Calculated properties

RPBE//r2SCAN+rVV10 gives the reaction Hf* + 4 F* + SiCl4(g) → Hf vacancy + HfF3Cl(g) + SiFCl3(g) at a top Hf atom (originally bonded to 5 F and 1 O) on amorphous-phase HfO$_{2}$, θ(F) = 6.7 nm⁻² (periodic surface cell, 1.19 nm² in area) (remark: r2SCAN+rVV10 missed its lab check on which materials etch; one patch of a glass that a learned potential made; the surface is metastable, as it has a lower form) a net reaction energy per atom removed of 1.27 eV.
RPBE//r2SCAN+rVV10 gives the reaction Zr* + 4 F* + 2 HCl(g) → Zr vacancy + ZrF2Cl2(g) + 2 HF(g) at a top Zr atom (originally bonded to 6 F) on β-ZrF4(-111) (1.80 nm² cell) (remark: r2SCAN+rVV10 missed its lab check on which materials etch) a net reaction energy per atom removed of 1.00 eV.
r2SCAN+rVV10 predicts that the reaction Al* + 3 F* + 2 SiI4(g) → Al vacancy + AlFI2(g) + 2 SiFI3(g) at a top Al atom (originally bonded to 2 O and 2 F) on amorphous Al2O3 with 7.2 F per nm² (1.11 nm² cell) (remark: this method missed its lab check on which materials etch; one patch of a glass that a learned potential made; the surface is metastable, as it has a lower form) has a net reaction energy per atom removed of 2.82 eV.
RPBE//r2SCAN+rVV10 gives the reaction In* + 3 F* + 3 HBr(g) → In vacancy + InBr3(g) + 3 HF(g) at a top In atom (originally bonded to 6 F) on InF$_{3}$(01-12) surface (periodic surface cell, 1.17 nm² in area) (remark: r2SCAN+rVV10 missed its lab check on which materials etch) a net reaction energy per atom removed of 1.02 eV.
HSE06-D3(BJ)//r2SCAN+rVV10 gives the etch reaction AlF3(s) + N2H4(g) → AlF3(N2H4)(g) of bulk solid AlF$_{3}$ (R-3c) (remark: only r2SCAN+rVV10 has a lab check's verdict) a net reaction energy per atom removed of 1.33 eV.
ωB97M-V//r2SCAN+rVV10 gives the etch reaction NiCl2(s) + 2 THF(g) → NiCl2(THF)2(g) of bulk solid NiCl$_{2}$ (R-3m) (remark: only r2SCAN+rVV10 has a lab check's verdict) a net reaction energy per atom removed of 0.56 eV.
ωB97M-V//r2SCAN+rVV10 predicts that the etch reaction 1/2 In2O3(s) + 3 CF3COOH(g) → In(CF3COO)3(g) + 1.5 H2O(g) of bulk solid In$_{2}$O$_{3}$ (Ia-3) (remark: only r2SCAN+rVV10 has a lab check's verdict) has a net reaction energy per atom removed of 0.49 eV.
r2SCAN+rVV10 predicts that the reaction Hf* + 4 F* + 3 H2(g) → Hf vacancy + HfH3F(g) + 3 HF(g) at a top Hf atom (originally bonded to 6 F) on HfF$_{4}$ in the amorphous phase (periodic surface cell, 1.39 nm² in area) (remark: this method missed its lab check on which materials etch; one site of one small amorphous model) has a net reaction energy per atom removed of 9.99 eV.
HSE06-D3(BJ)//r2SCAN+rVV10 predicts that the reaction Zn* + 2 F* + 2 HCl(g) → Zn vacancy + ZnCl2(g) + 2 HF(g) at a top Zn atom (originally bonded to 5 F) on ZnF$_{2}$(110) surface (periodic surface cell, 1.65 nm² in area) (remark: r2SCAN+rVV10 missed its lab check on which materials etch) has a net reaction energy per atom removed of 2.14 eV.
HSE06-D3(BJ)//r2SCAN+rVV10 predicts that the reaction Al* + 3 F* + Al(CH3)3(g) → Al vacancy + AlF2(CH3)(g) + AlF(CH3)2(g) at a top Al atom (originally bonded to 4 F and 2 O) on AlOF in the amorphous phase (surface: rebuilt, cell area: 1.39 nm²) (remark: r2SCAN+rVV10 missed its lab check on which materials etch; one site of one small amorphous model) has a net reaction energy per atom removed of 4.87 eV.
r2SCAN+rVV10 predicts that the reaction Sc* + 3 F* + 2 Sn(acac)2(g) → Sc vacancy + ScF(acac)2(g) + 2 SnF(acac)(g) at a top Sc atom (originally bonded to 5 F) on ScF3(100) at its fivefold site (1.62 nm² cell) (remark: this method missed its lab check on which materials etch; the vacancy's form may be peculiar to r2SCAN+rVV10) has a net reaction energy per atom removed of 3.76 eV.
r2SCAN+rVV10 gives the etch reaction LaCl3(s) + 3 Hacac(g) → La(acac)3(g) + 3 HCl(g) of bulk solid LaCl$_{3}$ (P63/m) a net reaction energy per atom removed of 2.70 eV.
r2SCAN+rVV10 gives the reaction Zn* + 2 F* + 2 CF3COOH(g) → Zn vacancy + Zn(CF3COO)2(g) + 2 HF(g) at a top Zn atom (originally bonded to 4 F and 1 O) on fluorine-passivated wurtzite ZnO(10-10) with 11.9 fluorine atoms per nm² (periodic surface cell, 1.34 nm² in area) (remark: this method missed its lab check on which materials etch; the surface is metastable, as it has a lower form) a net reaction energy per atom removed of 2.28 eV.
HSE06-D3(BJ)//r2SCAN+rVV10 predicts that the etch reaction CuCl2(s) + CH3OH(g) → CuCl(OCH3)(g) + HCl(g) of bulk CuCl2 (C2/m) (remark: only r2SCAN+rVV10 has a lab check's verdict) has a net reaction energy per atom removed of 2.77 eV.
RPBE//r2SCAN+rVV10 predicts that the reaction Co* + 2 Cl* + 2 CH3CN(g) → Co vacancy + CoCl2(CH3CN)2(g) at a top Co atom (originally bonded to 5 Cl) on CoCl$_{2}$(10-14) surface (periodic surface cell, 1.49 nm² in area) (remark: not checked against measurements) has a net reaction energy per atom removed of -0.42 eV.
r2SCAN+rVV10 gives the reaction Zn* + 2 Cl* + NMe3(g) → Zn vacancy + ZnCl2(NMe3)(g) at a top Zn atom (originally bonded to 4 Cl) on δ-ZnCl2(100) (1.82 nm² cell) (remark: not checked against measurements) a net reaction energy per atom removed of 1.42 eV.